DFT results

MS2 run on LiCuIn2Se4 in I-4, tetragonal finished: m_e* = 0.12 mₑ